Calculated properties

Formula & Method & C-C distance in the transition state (breaking bond) [Å] & Magnitude of the transition state's imaginary frequency (rigid slab) [cm-1] & Net Bader charge on the adsorbate in the transition state [e] & Zero-point correction to the forward barrier [eV] \\
\hline
C2H4(ads) → 2 CH2(ads) on Ni2Al3(10-11) with Al termination & rev-vdW-DF2 & 2.36 & 383 & -1.94 & -0.11 \\
bond cleavage in CH2CH* yielding CH2* and CH* on the Sc/Si-terminated (010) facet of ScSi (axes chosen so that c < a < b) & rev-vdW-DF2 & 2.22 & 551 & -2.27 & -0.14 \\